1. isolated slab with 5 metal-atom layers built from bulk ferroelectric Pca21 Hf0.5Zr0.5O2 in the (111) orientation, polar axis along c, alternating Hf and Zr planes, 4 H2O adsorbed on each surface and 1 H⁺ transferred from the positive to the negative surface per 45 Å² cell: r2SCAN+rVV10 (remark: not checked against measurements; some molecules are loosely bound and turn easily; sensitive to the arrangement of H; the k-mesh can miss a band edge) electron affinity (from the bulk band edge, polarization's positive face) 1.38 eV, electron affinity (from the bulk band edge, polarization's negative face) 0.70 eV